Task: estimate the HISS result for Zn_Ga near the Al2O3/cation-terminated In0.5Ga0.5As(001) interface (3.4 Å below interface 1 on the In0.5Ga0.5As side, top Al2O3/cation-terminated In0.5Ga0.5As(001) interface) (remark: one site in one model; shallow levels aren't counted).
Answer: stable charge across the gap of In0.5Ga0.5As -1 e

Task: estimate the r2SCAN result for a missing indium atom near the interface of In0.5Ga0.5As coherently grown on InP(001) (in the InP, 0.8 Å away from interface 1, site bonded to 2 arsenic and 2 phosphorus atoms) (remark: one site in one model; shallow levels aren't counted; the defect moves or rebonds away from this site).
Answer: stable charge across the gap of In0.5Ga0.5As 1 e